In$_{2}$PAs (Fdd2, #43); HSE06@PBE; computed band gap 0.8 eV
SnAs2Te4 (I-4m2); r²SCAN; energy of formation 0.1 eV per atom
LuTaO4 (P-4m2); r²SCAN; energy of formation -3.4 eV per atom
ZnBeSeTe (Pmm2, #25), (100) biaxial strain, ε = +3.6%; PBE+D3(BJ); computed smallest direct gap 1.075 eV
TaBaO$_{3}$ (Pm$\bar{3}$m, #221); SevenNet-0 (machine-learned potential); volume 14 Å³ per atom
trigonal Se (P3121), +2% uniaxial strain along [11-20], other dimensions held; GLLB-SC (remark: doubtful); hole mass (harmonic mean over directions) 0.414 m_e [experiment: unstrained Se (trigonal, P3121): hole mass = 1.4 m_e (density-of-states)]
GeSi$_{2}$O$_{6}$ (C2, #5), (001) biaxial strain, ε = +3%; HSE06@PBE; computed smallest direct gap 6.790 eV
Ru$_{3}$PbO$_{8}$ (C2/m, #12); GFN1-xTB (tight binding); bulk modulus 130 GPa
ZrGeSi2O8 (C2/m), at 2 GPa; HSE06@PBE; computed band gap 5.2 eV
BeBrCl (Pbam, #55), uniaxial [001] strain of -3%; LDA; hole mass (harmonic mean over directions) 1.840 m_e; energy relative to the unstrained cell 4.145 meV/atom; uniaxial stress, positive in tension -1.760 GPa
delta3-MoN, +1% uniaxial deformation along [0001], cell otherwise fixed; PBE; mean distance to the nearest neighbour 2.154 Å; shortest distance from Mo to its first shell of neighbours 2.138 Å; longest distance from Mo to its first shell of neighbours 2.240 Å
CSiO4 (F-43m); revPBE; mean electron mass 1.07 electron masses
SiSn (Cm, #8); PBEsol; density of states within about 0.2 eV of the Fermi level 0.075 states/eV per atom
Zr$_{3}$HfSe$_{8}$ (P1, #1); SevenNet-l3i5 (machine-learned potential); volume 23 Å³ per atom
SiO2 (P6222), +1.5% shear strain between [1-100] and [11-20]; PBEsol; mean distance to the nearest neighbour 1.612 Å; shortest distance from Si to its first shell of neighbours 1.611 Å; longest distance from Si to its first shell of neighbours 1.614 Å
Ga7P4As2Sb (Cm); GFN1-xTB (tight binding); lowest optical phonon at the zone centre (negative if imaginary) 38.22 cm⁻¹